potassium uranium neptunium oxide (K3U2NpO9) in P-3m1, No. 164 by r²SCAN -> ΔE_f -3.13 eV atom⁻¹
Ca-Au-In compound CaAuIn5 in P4/mmm, No. 123 by r²SCAN -> resistivity × MFP, worst axis 16.6 ×10⁻¹⁶ Ω m²
sodium strontium niobium oxide (NaSr3NbO6) in R-3c, No. 167 by HSE06 -> calculated E_g^dir 4.95 eV, calculated electronic band gap E_g with SOC included 4.93 eV
barium lanthanum copper telluride (BaLaCuTe3) in P21/m, No. 11 by r2SCAN+rVV10 -> splitting of the top two valence bands 0.01 eV
Mg-Cr-Rh compound MgCrRh6 in P4/mmm, No. 123 by r²SCAN -> V_zz(Mg) 0.24 ×10²¹ V/m², asymmetry parameter η of the Mg EFG tensor 0.00, Mg quadrupolar coupling constant C_Q (absolute value) 1.14 MHz, highest ν_NQR(Mg) 0.343 MHz, V_zz(Cr) -0.65 ×10²¹ V/m², asymmetry parameter η of the Cr EFG tensor 0.00
Sr3Ce2ThN6 in C2/m by r²SCAN -> mean Bader charge on strontium atoms 1.44 e, mean Bader charge on cerium atoms 1.99 e, mean Bader charge on thorium atoms 2.34 e, mean Bader charge on nitrogen atoms -1.77 e
Sr-Zn-Ga compound Sr3Zn4Ga4 in Immm, No. 71 by r²SCAN -> resistivity × MFP, worst axis 25.4 ×10⁻¹⁶ Ω m²
Mn(SO4)(OH)·2H2O in P21/c, No. 14 by r2SCAN+U+rVV10 shifted to the HSE06 gap -> calculated offset of the absorption onset above the band gap 0.19 eV, photon energy hν at the 10 per micron onset of direct absorption 4.82 eV, direct contribution to the absorption coefficient at 589 nm 0.00 per μm, ideal solar cell efficiency η (thickness L = 0.5 μm, direct absorption) 8.4 %